rhombohedral Ag$_6$SO$_6$ (R$\bar{3}$, #148) by evGW0@PBEsol → computed minimum direct band gap 1.320 eV
V4CoNi3Si4 (Pmm2) by r²SCAN → lattice parameter a 3.802 Å, b lattice parameter 3.810 Å, c 11.08 Å, mass per unit volume 5.702 g/cc, mean distance to the closest neighbouring atom 2.311 Å
monoclinic Ge$_3$Sn$_3$Se$_5$Te (C2/m, #12) by HSEsol → computed bandgap 0.00 eV
monoclinic SnS (P2$_1$/m, #11) by HSE06 → minimum first-shell distance around S 2.623 Å, longest S–neighbour distance in the first coordination sphere 3.289 Å
C4H8N2S4 (C2/m) by r²SCAN+D3(BJ) → mean distance between the S site and its first-shell neighbors 1.691 Å
In7GaP5As3 (P3m1) by r²SCAN → orientationally averaged effective hole mass (harmonic average) 0.161 m_0
trigonal CoNi$_3$PbGe (P3m1, #156) by r²SCAN → average DOS within approximately ±0.2 eV of the Fermi level 0.611 states/eV per atom, degree of spin polarisation around E$_F$ -15.37 %, largest single-site spin moment (m$_{max}$) 0.774 Bohr magnetons
tetragonal CrCo$_7$ (P4/mmm, #123), (001) in-plane biaxial strain of -3% by MACE-MPA-0 (machine-learned potential) → average volume per atom 10.6 A^3/atom